DFT results

hexagonal AlBN₂ (P-6m2) | LDA | atomic volume: 12.9 Å^3/atom
trigonal Sn₂SSe₃ (P-3m1), ε = +2% along [1-100], all other strain components zero | LDA | calculated electronic band gap: 0.32 eV
HfSi2O6 (C222) | LDA | density: 3.661 g/cm^3 | mean nearest-neighbor separation: 1.648 Å | lattice parameter along the a axis: 5.156 Å | length of lattice vector b: 9.770 Å | c-axis lattice parameter: 5.954 Å | ⟨d⟩ from the Hf site to its 4 NNs: 1.917 Å
wurtzite GaAs (P63mc) | PBE+D4 | polycrystalline longitudinal sound velocity: 4.884 km s⁻¹ | transverse wave speed c_T in a polycrystalline solid: 2.825 km s⁻¹ | elastic Debye temperature θ_D: 329.7 K [measured: GaAs (F-43m): longitudinal speed of sound 5.15 km/s (acoustic velocity for backward Brillouin scattering), transverse speed of sound 3.35 km/s (single crystal, 300 K, piezoelectrically active shear mode), Debye temperature 344 K (0 K)]
tetragonal ZrHfO₄ (P-4m2) | PBEsol+U (remark: doubtful) | direction-averaged hole mass m_h (harmonic mean): 1.186 m_e
cubic TiZrPbSrO₆ (F-43m), (001)-plane biaxial strain: +1.2% | PBE | strain-induced change in total energy: 3.743 meV/atom | direction-averaged in-plane stress σ_ip (positive for tension): 3.719 GPa
trigonal GaAlIn₄Sb₆ (P3m1), -2.4% (0001) biaxial strain, out-of-plane dimension fixed | PBE | direction-averaged in-plane stress σ_ip (positive for tension): -2.597 GPa
hexagonal Sn₂Al₂Ni₇ (P-6m2) | MACE-MPA-0 (machine-learned potential) | bulk modulus: 139 GPa
monoclinic SnGe₃Si₂N₈ (C2) | mBJ | calculated electronic band gap: 3.14 eV
monoclinic P₂Se₃ (P2₁/c), under uniaxial strain of +2.4% in the [100] direction | PBE+D3(BJ) (remark: doubtful) | c-axis lattice parameter: 8.309 Å
Mo₂Se₃Te, 2D sheet | PBEsol | calculated direct gap E_g,dir: 1.342 eV
tetragonal TiZrPb₂O₆ (P4/mmm), under an applied pressure of 12 GPa | r2SCAN+rVV10 | direction-averaged hole mass m_h (harmonic mean): 0.427 m_e